Simulation summary

1. dried amorphous SiO2, with strained, exposed Si and 1.4 free OH per nm², N atom (in C9H17N2Zr; bonded to 2 C and Zr; N-C 1.44 to 1.45 Å, N-Zr 2.05 Å) of reacted ZrCp(NMe2)3 (split into C9H17N2Zr (on O) and C2H6N (on Si)), coverage 0.69 per nm²: HSE06 ΔSCF on r²SCAN+rVV10 geometries (remark: not checked against measurements; one small patch, and a learned potential made the glass; the surface is metastable, as it has a lower form; other products may be lower) N 1s core-level shift relative to N bonded to 2 C and Zr in gas-phase ZrCp(NMe2)3 0.31 eV